When the gas-phase reaction Ge(Me-amd)2 → Ge(Me-amd) + Me-amd (Me-amd: N,N'-dimethylacetamidinato) is calculated with PBE0-D3(BJ), the shortest Ge-N distance to the leaving group in the reactant geometry is 1.983 angstrom, the maximum Ge-N distance to the leaving ligand in the reactant is 2.244 angstrom, the total bond order to the leaving ligand (Wiberg-Mayer analysis) is 1.03, the Bader charge of the leaving ligand in the reactant is -0.59 e and the vertical electronic dissociation energy (unrelaxed fragments) is 346 kJ mol⁻¹. We ran PBE0-D3(BJ) on the gas-phase reaction GeCl3(Me-amd) → GeCl3 + Me-amd (Me-amd: N,N'-dimethylacetamidinato) and found that its shortest Ge-N distance to the leaving group in the reactant geometry is 1.898 angstrom, its maximum Ge-N distance to the leaving ligand in the reactant is 2.088 angstrom, its total bond order to the leaving ligand (Wiberg-Mayer analysis) is 1.06, its Bader charge of the leaving ligand in the reactant is -0.40 e and its vertical electronic dissociation energy (unrelaxed fragments) is 390 kJ mol⁻¹.